| crystal | case | theory | remark | energy of mixing from AlTe and AlSe as such sheets [meV/atom] |
|---|---|---|---|---|
| ordered AlTe0.5Se0.5 | 2D sheet | WC | doubtful: it includes the strain energy of another functional's geometry | 11.98 |
| Al6SeTe5 | 2D sheet | WC | doubtful: it includes the strain energy of another functional's geometry | 3.585 |